Computed values

We ran r2SCAN+rVV10 on PtSeO$_{3}$ (space group C2/m) and found that its hole density of states mass is 3.3 m_e, its effective density of valence states at 300 K is 1.5e+20 per cm³ and its distance to the next valence band is 0.26 eV.

When Cu2Mn2O7 (space group Fdd2) is calculated with r2SCAN+U, the net magnetic moment is 0.2 μB/atom.

When KPtF$_{6}$ (space group R$\bar{3}$m) is calculated with HSE06, the sizes of the largest moments within atomic spheres (Pt) is 0.45 μB.

We ran r²SCAN on InGa6Al (space group Amm2) and found that its quadrupole coupling size (Al) is 1.51 MHz and its highest NQR line (Al) is 0.451 MHz.